Computed values

Mo(321) surface step from MoO(acac)* to Mo(acac)* + O*, acac: acetylacetonate | harmonic transition-state theory on rev-vdW-DF2 (remark: this method missed its lab check on barriers; the barrier may be far too high, as the path may not begin at the reactant's lowest pose) | log10 of the forward rate constant in s⁻¹ (200 °C): 0.0 | log10 of the forward rate constant in s⁻¹ (300 °C): 2.2 | log10 of the forward rate constant in s⁻¹ (400 °C): 3.7 | log10 of the backward rate constant in s⁻¹ (300 °C, per site at unit coverages): 5.4
conversion of adsorbed CH3C(CH)(CH3)NH2 and adsorbed oxygen into adsorbed CH3C(C)(CH3)NH2 and adsorbed OH on Ru(0001) | harmonic transition-state theory on r2SCAN+rVV10//rev-vdW-DF2 (remark: the same calculation in rev-vdW-DF2 missed its lab check on barriers) | log10 of the forward rate constant in s⁻¹ (200 °C, per site at unit coverages): -1.5 | log10 of the forward rate constant in s⁻¹ (300 °C, per site at unit coverages): 1.1 | log10 of the forward rate constant in s⁻¹ (400 °C, per site at unit coverages): 2.9 | log10 of the backward rate constant in s⁻¹ (300 °C, per site at unit coverages): 2.4
surface decomposition of MoOBr* to MoO* + Br* on the Si termination of tetragonal-phase MoSi2(112) | harmonic transition-state theory on r2SCAN+rVV10//rev-vdW-DF2 (remark: the same calculation in rev-vdW-DF2 missed its lab check on barriers) | log10 of the forward rate constant in s⁻¹ (200 °C): 5.9 | log10 of the forward rate constant in s⁻¹ (300 °C): 7.0 | log10 of the forward rate constant in s⁻¹ (400 °C): 7.9 | log10 of the backward rate constant in s⁻¹ (300 °C, per site at unit coverages): 9.0
surface decomposition of CH3OH* to CH3O* + H* on the Si termination of tetragonal-phase WSi2(112) | harmonic transition-state theory on RPBE//rev-vdW-DF2 | log10 of the forward rate constant in s⁻¹ (200 °C): 9.1 | log10 of the forward rate constant in s⁻¹ (300 °C): 9.7 | log10 of the forward rate constant in s⁻¹ (400 °C): 10.2 | log10 of the backward rate constant in s⁻¹ (300 °C, per site at unit coverages): -3.7 | log10 of the reaction probability per collision from the gas (300 °C): -5.1
HCO* → CO* + H* on Rh(111) precovered with 6.0 × 10¹⁴ CO cm⁻², simulation cell of 1.01 nm² in the surface plane | harmonic transition-state theory on optB88-vdW//rev-vdW-DF2 (remark: the same calculation in rev-vdW-DF2 missed its lab check on clean surfaces' barriers) | log10 of the forward rate constant in s⁻¹ (200 °C): 8.5 | log10 of the forward rate constant in s⁻¹ (300 °C): 9.4 | log10 of the forward rate constant in s⁻¹ (400 °C): 10.0 | log10 of the backward rate constant in s⁻¹ (300 °C, per site at unit coverages): 0.3
cyclo[C(CHCH2)CHCHCHCH]* → cyclo[C(CHCH)CHCHCHCH]* + H* on Ir(211) | harmonic transition-state theory on rev-vdW-DF2 (remark: this method missed its lab check on barriers) | log10 of the forward rate constant in s⁻¹ (200 °C): 7.0 | log10 of the forward rate constant in s⁻¹ (300 °C): 8.0 | log10 of the forward rate constant in s⁻¹ (400 °C): 8.8 | log10 of the backward rate constant in s⁻¹ (300 °C, per site at unit coverages): 7.8
reaction Co(tmeda)* → Co* + tmeda* on Co(0001), tmeda: tetramethylethylenediamine | harmonic transition-state theory on optB88-vdW//rev-vdW-DF2 (remark: the same calculation in rev-vdW-DF2 missed its lab check on barriers) | log10 of the forward rate constant in s⁻¹ (200 °C): -1.8 | log10 of the forward rate constant in s⁻¹ (300 °C): 0.8 | log10 of the forward rate constant in s⁻¹ (400 °C): 2.6 | log10 of the backward rate constant in s⁻¹ (300 °C, per site at unit coverages): 8.6
CH3NH* fragmentation step giving CH3* + NH* on an IrAl(110) slab with an Al/Ir mixed termination | harmonic transition-state theory on r2SCAN+rVV10//rev-vdW-DF2 (remark: the same calculation in rev-vdW-DF2 missed its lab check on barriers; a lower path, on which other bonds change too, may exist) | log10 of the forward rate constant in s⁻¹ (200 °C): -7.0 | log10 of the forward rate constant in s⁻¹ (300 °C): -3.3 | log10 of the forward rate constant in s⁻¹ (400 °C): -0.7 | log10 of the backward rate constant in s⁻¹ (300 °C, per site at unit coverages): -6.5
reaction HMe-amd* → Me-amd* + H* on Cu(111), HMe-amd: N,N'-dimethylacetamidine, Me-amd: N,N'-dimethylacetamidinate | harmonic transition-state theory on RPBE//rev-vdW-DF2 | log10 of the forward rate constant in s⁻¹ (200 °C): 2.9 | log10 of the forward rate constant in s⁻¹ (300 °C): 4.6 | log10 of the forward rate constant in s⁻¹ (400 °C): 5.8 | log10 of the backward rate constant in s⁻¹ (300 °C, per site at unit coverages): 6.2 | log10 of the reaction probability per collision from the gas (300 °C): -14.2
reaction Al(CH3)3* + RuCl2(CO)3* → Al(CH3)3Cl* + RuCl(CO)3* on the Al-terminated RuAl(100) surface | harmonic transition-state theory on optB88-vdW//rev-vdW-DF2 (remark: the same calculation in rev-vdW-DF2 missed its lab check on barriers; no saddle, as the path falls straight to the products) | log10 of the forward rate constant in s⁻¹ (200 °C, per site at unit coverages): 13.0 | log10 of the forward rate constant in s⁻¹ (300 °C, per site at unit coverages): 12.9 | log10 of the forward rate constant in s⁻¹ (400 °C, per site at unit coverages): 12.7
the reaction cyclo[CCCHCHCH]* → CHCHCCCH* on Co/Si-terminated CoSi(100) | harmonic transition-state theory on rev-vdW-DF2 (remark: this method missed its lab check on barriers; the saddle has no imaginary mode on a rigid slab) | log10 of the forward rate constant in s⁻¹ (200 °C): 0.6 | log10 of the forward rate constant in s⁻¹ (300 °C): 2.8 | log10 of the forward rate constant in s⁻¹ (400 °C): 4.4 | log10 of the backward rate constant in s⁻¹ (300 °C): 3.0
surface reaction SiHOCH(CH3)2_ads → CH3CH(CH3)O_ads + SiH_ads on C54 TiSi2(111), Si termination | harmonic transition-state theory on optB88-vdW//rev-vdW-DF2 (remark: the same calculation in rev-vdW-DF2 missed its lab check on barriers) | log10 of the forward rate constant in s⁻¹ (200 °C): 5.3 | log10 of the forward rate constant in s⁻¹ (300 °C): 6.5 | log10 of the forward rate constant in s⁻¹ (400 °C): 7.3 | log10 of the backward rate constant in s⁻¹ (300 °C, per site at unit coverages): 8.8